Simulation summary

With transition-state theory on r2SCAN+rVV10, we obtain for the reaction O-Y(C5H5)2* + H2O → O-Y(C5H5)(OH)* + CpH (co-reactant's ligand exchange; following O-H* + YCp3 → O-Y(C5H5)2* + CpH; the grafted Y is bonded to one O and one OH of the surface) on hydroxylated α-cristobalite SiO2(101) (single silanols, 4.9 OH/nm²) (A_cell = 1.63 nm²) (remark: this method missed its lab check on barriers; the products lie above the transition state) a log10 reaction rate (s⁻¹ per free site, from the gas, 1 Torr, 300 °C) of 3.0, a log10 reaction rate (s⁻¹ per free site, from the gas, 1 Torr, 400 °C) of 2.9, a lg(k/s⁻¹) for passage over the barrier from the adsorbed state at 100 °C of 0.0, a lg(k/s⁻¹) for passage over the barrier from the adsorbed state at 200 °C of 2.4, a lg(k/s⁻¹) for passage over the barrier from the adsorbed state at 300 °C of 4.0 and a lg(k/s⁻¹) for passage over the barrier from the adsorbed state at 400 °C of 5.0.